With r²SCAN, we obtain for monoclinic HfO2 (P21/c) alloyed with Si and Ce at 6.25% and 6.25% of the metal sites, respectively (zero stress, one Hf28Si2Ce2O64 special quasirandom structure (SQS)) an orientationally averaged static dielectric constant, clamped cell of 18.5, a minimum principal value of the static relative permittivity tensor at fixed strain of 16.0, an intermediate principal static dielectric constant at constant strain of 18.5 and a highest principal static k value at fixed strain of 21.1.
Calculations on interstitial H (charge -1; 9.0 Å into the Si from the interface; nearest its centre are H at 0.0 Å, Si at 1.7 Å and Si at 2.4 Å) in a stack of SiO2/Si(001) (biaxial strain: 1.5%, compressive) with PBEsol on HSE06 geometries (remark: atoms' shifts narrowly missed their lab check; one small model of the interface) yield an initial-state contribution to the defect-induced Si 2p binding-energy shift of an atom 4.2 Å from the defect's center of -0.48 eV, a defect-induced Si 2p XPS binding energy shift in the initial-state approximation, averaged over 2 atoms located 4.3 Å from the center of the defect of -0.24 eV and a defect-induced Si 2p XPS binding energy shift in the initial-state approximation, averaged over 3 atoms located 4.4 Å from the center of the defect of -0.27 eV.
With RPBE//r2SCAN+rVV10, we obtain for the reaction Al* + F* + Si(CH3)3(OCH3)(g) → Al(OCH3)* + SiF(CH3)3(g) at a top Al atom (originally bonded to 3 O and 3 F) on fluorinated α-Al2O3(0001) with 15.3 F/nm² (1.37 nm^2 surface supercell) (remark: not checked against measurements) a ligand-uptake reaction energy of -0.13 eV.
With PBEsol with a finer k-mesh on r2SCAN+rVV10 geometries, we obtain for FE BaTiO3 (tetragonal, P4mm, (001) orientation) between the Ir-terminated faces of two IrAl(001) electrodes shorted together (17 cation layers, BaO-terminated, CsCl-type IrAl strained to match the film, abrupt interfaces, single domain) (remark: the same calculation in r2SCAN+rVV10 missed its lab check; the electrode is strained by up to 6.2%; carriers spilled into the film in r2SCAN+rVV10, so barriers and fields reflect a pinned band edge, not the interface; includes any change in the interface's bonding) an electron barrier change ΔΦ_n upon polarization switching (away from the electrode minus toward it) of -0.82 eV.
With r²SCAN, we obtain for a vacancy on the phosphorus sublattice in zinc-blende InP in F-43m (overall spin moment 1 μB when the defect charge is +2, 0 μB when it is +1) (remark: one charge is never the lowest (negative U); one charge would lose its carrier to a band) an offset ΔQ of the potential energy curve minima for charge states +2 and +1 of 10.52 amu^½ Å and a maximum atomic displacement between charge states +2 and +1 of 0.64 Å.
With r2SCAN with semicore states, we obtain for an O atom (bonded to 1 Ga and 3 Zn at 1.84 to 2.07 Å) in a-InGaZnO4 (low density, 4.75 g/cc) (non-defective cell, melt-quench realization 3) (remark: such values missed their lab check; a learned potential made the glass) a ¹⁷O QCC (C_Q) of 2.95 MHz.
Calculations on a Si atom (in a molecule with no bond to the surface; bonded to N and 3 C) of intact adsorbed SiMe3(NMe2) on (101)-oriented α-cristobalite SiO2 with a single-silanol surface concentration of 4.9 × 10¹⁴ cm⁻² (coverage 0.61 × 10¹⁴ cm⁻²) with PBEsol ΔSCF on r2SCAN+rVV10 geometries (remark: not checked against measurements) yield a Si 2p3/2 core-electron binding energy shift (ΔCEBE) from Si attached to N and 3 C in an isolated Me3SiNMe2 molecule of 0.22 eV.
With binary-encounter-Bethe (BEB) theory on Hartree-Fock orbitals with an ωB97M-V threshold, we obtain for gaseous Ru(dmae) (name: (2-dimethylaminoethoxo)ruthenium) (remark: not checked against measurements; Hartree-Fock's electronic state may differ from DFT's; a ground state's spin is unsure) an electron-impact TICS at 50 eV of 20.2 Å², an electron-impact TICS at 70 eV of 21.4 Å², an electron-impact TICS at 100 eV of 21.1 Å², an electron-impact TICS at 200 eV of 17.1 Å², an electron-impact TICS at 500 eV of 10.2 Å² and an electron-impact TICS at 1000 eV of 6.23 Å².
Calculations on Y2Au2In in P4/mbm (r2SCAN structure) with GGA-PBEsol yield a (ρ₀λ)_a, constant mean free path of 23.9 ×10⁻¹⁶ Ω m², a c-axis ρ₀λ figure of merit in the constant-mean-free-path approximation of 9.35 ×10⁻¹⁶ Ω m² and a ρλ product (constant mean free path, from the direction-averaged conductivity) of 15.7 ×10⁻¹⁶ Ω m².
Calculations on interstitial H in amorphous In-Ga-Zn oxide (In:Ga:Zn = 1:3:6) (154-atom sample no. 6) with HISS (remark: a learned potential made the glass; not checked against measurements) yield a position of the (+1/-1) defect level below the bottom of the conduction band (energetically most favourable site for each charge, hydride centres only at -1) of -0.26 eV and an E_C − ε(+1/-1) with each charge state at its lowest-energy site of 0.00 eV.
With HSE, we obtain for an N dangling bond (backed by three Ga) near the interface of SiO2 on the polar faces of Al0.25Ga0.75N (0.9 Å into the Al0.25Ga0.75N from interface 2, the N face, (000-1), of Al0.25Ga0.75N against SiO2, total charge +1, reaction: N-H + H on an anion → bare N + H2) (remark: one path at one site in one model; a lower spin state wasn't relaxed; not checked against measurements) a saddle-point energy referenced to the lone neutral dangling bond, a free H2 molecule and a hole at the Al0.25Ga0.75N VBM of 0.34 eV.
Calculations on C (interstitial) at the MoSi2(110)∥SiC(111) coincidence interface (tetragonal MoSi2, Si-terminated 3C-SiC) (solute coverage 1 atom per 0.71 nm², 4:9 coincidence cell, 0.1° rotation, SiC strained -2% and -2.3%) with GGA-PBEsol (remark: the same calculation in r2SCAN missed its lab check; an idealized interface, with no sites tried inside the SiC; includes a transfer of charge that parted faces wouldn't have) yield a Rice-Wang change in cleavage work per impurity atom (negative when embrittling), impurity left on the SiC side of the cleaved interface of -0.17 eV.